First-principles data

We ran rVV10 on TaMnCu6 (P4/mmm) and found that its formation enthalpy is 0.2 eV/atom.